Crystal	Symmetry	System	Theory	Activation energy for copper migration by the vacancy mechanism along the most favourable path, calculated with HSE06 [eV]
Cu$_2$GeHgS$_2$Te$_2$	Fmm2	ion: Cu, by: vacancy, directions: 1	a search for hops corrected in HSE06 (with a learned potential, which alone relaxed some or all structures)	0.65